crystal, system, method, remark, result
"Ba-substituted TiO2 in the brookite phase (1 Ba replacing Ti, 1 O vacancy, 16-f.u. cell)", "minimum-energy configuration among those examined, symmetry P1, at zero applied stress", r²SCAN+rVV10, not checked against measurements; the brookite cell is partly reconstructed; the brookite cell's phonons weren't tested, average distance from Ti to its bonded neighbors 1.931 Å; ECN of Ti 5.4; average distance from Ba to its bonded neighbors 2.622 Å; ECN of Ba 6.8
anatase TiO2 supercell of 8 formula units with 1 Dy and 1 Ta substituting for Ti, "minimum-energy configuration among those examined, symmetry P1, at zero applied stress", r²SCAN+rVV10, not checked against measurements, average distance from Ti to its bonded neighbors 1.939 Å; ECN of Ti 5.7; average distance from Dy to its bonded neighbors 2.213 Å; ECN of Dy 5.8; average distance from Ta to its bonded neighbors 1.972 Å; ECN of Ta 5.9